Calculated properties

r2SCAN predicts that LaP₆N₁₂H₄ in Aem2 has a distance between the nearest nitrogen and hydrogen atoms of 1.02 angstrom, a distance between the nearest phosphorus and nitrogen atoms of 1.59 angstrom and a distance between the nearest lanthanum and nitrogen atoms of 2.59 angstrom.
r2SCAN gives Sr₂Pt₄GeAs₃ in P4̄m2 an E_form of -0.8 eV per atom.
r2SCAN predicts that Sr3MgTc2O9 in P-3m1 has a maximum integrated spin magnetization within an atomic sphere of 0.89 μ_B.
r2SCAN + spin-orbit coupling predicts that the strontium calcium cadmium bromide SrCa₂CdBr₈ in P2/m has a r2SCAN+SOC band gap of 3.69 eV.
r2SCAN+rVV10 gives C18H26F12HgN2P2S2 in P-1 an occupation n_2p per N atom of 2.5, a normalized first moment of the occupied N 2p projected density of states about the VBM of -6.69 eV, an occupation n_1s per H atom of 0.7, a normalized first moment of the occupied H 1s projected density of states about the VBM of -5.75 eV, an occupation n_5d per Hg atom of 9.9 and a normalized first moment of the occupied Hg 5d projected density of states about the VBM of -6.28 eV.
r2SCAN predicts that Sr₆Ca₃Ir intermetallic in Cmcm has a PDOS(E_F) of strontium 4d orbitals per eV per atom of Sr of 0.75, a PDOS(E_F) of calcium 3d orbitals per eV per atom of Ca of 0.59 and a PDOS(E_F) of iridium 5d orbitals per eV per atom of Ir of 0.11.
r2SCAN predicts that WRu₃ intermetallic in P6₃/mmc has a PDOS(E_F) of tungsten 5d orbitals per eV per atom of W of 0.63 and a PDOS(E_F) of ruthenium 4d orbitals per eV per atom of Ru of 0.98.
r2SCAN gives TeSe₃O₉ in Cc an elastic modulus c46 of 8.3 GPa.
r2SCAN gives PdAg5Zn6 in Immm a density of electronic states at ε_F of 0.25 per eV per atom.
r2SCAN predicts that Gd₂Mn₃Sb₄S₁₂ in P1̄ has a maximum integrated spin magnetization within an atomic sphere of 6.99 μ_B.
r2SCAN predicts that La₃NiPd₃ intermetallic in Imm2 has a reflectance (λ = 450 nm) of 49 %, a reflectance (λ = 550 nm) of 51 %, a reflectance (λ = 633 nm) of 55 % and a reflectance (λ = 650 nm) of 55 %.
r2SCAN predicts that K2Pa2O5F2 in I4/mmm has an occupation n_2p per O atom of 4.6, a normalized first moment of the occupied O 2p projected density of states about the VBM of -2.05 eV, an occupation n_2p per F atom of 5.6 and a normalized first moment of the occupied F 2p projected density of states about the VBM of -3.72 eV.